DFT (PBEsol) predicts that amorphous Al2La (melt-quenched) (remark: a learned potential made the glass) has a minimum La–La nearest-neighbour separation of 2.96 Å, a smallest distance between lanthanum and aluminum atoms of 2.94 Å and a minimum Al–Al nearest-neighbour separation of 2.52 Å.